DFT results

Task: estimate the PBE0-D3(BJ)//ωB97X-D3(BJ) result for the reactant complex of the gas-phase protolysis Sn(NH2)2Cl2 + NH3 → Sn(NH2)3Cl + HCl (singlet) (remark: not checked against measurements).
Answer: ΔH(298 K) relative to separated reactants -48.2 kJ/mol